Calculated properties

ZnTiCO in R3m, +1.5% biaxial strain in the (10-10) plane by PET-OMat-S (machine-learned potential) (remark: without LO-TO splitting) => highest phonon wavenumber at q = 0 (without LO–TO splitting) 732 cm⁻¹